[DFT (r2SCAN)] VNbF6 (#139), (001) biaxial strain, ε = +1.5%: mean atomic volume = 16.7 Å3/atom
[DFT-PBEsol] SrClBr (#166), (11-20) biaxial strain, ε = -1%: low-frequency dielectric constant = 8.0